Computed values

compound, symmetry, method, result
InAg6Mg, Amm2, DFT-r2SCAN, mean atomic volume 17.9 A^3/atom
Fe5B2, Cmmm, DFT-r2SCAN, logarithmic volume derivative of the magnetic moment 0.69; bulk modulus of elasticity 206 GPa